Calculated properties

- 3C-SiC (F-43m), Mg on Si's site, 3C polytype, charge -1, spin 1/2, about C3v symmetry, nucleus: Si with 4 C at 1.86 to 1.89 Å, 1.86 Å from the atom with the most spin, mean of 3 alike: DD-PBE0 on HSE06 geometries (remark: the isotropic part lacks core polarization) isotropic ²⁹Si hyperfine parameter A_iso 24.2 MHz, anisotropic part b of the silicon-29 hyperfine interaction (where A∥ = a + 2b) 0.52 MHz
- c-Si, silver on a lattice site (AgSi), charge +1, spin 1, about Cs symmetry, nucleus: Si with 4 Si at 2.35 to 2.36 Å, 5.84 Å from the atom with the most spin, mean of 4 alike: PBEsol on HSE06 geometries (remark: the ground state is unsure; the isotropic part lacks core polarization) isotropic ²⁹Si hyperfine parameter A_iso -3.44 MHz, anisotropic part b of the silicon-29 hyperfine interaction (where A∥ = a + 2b) -1.15 MHz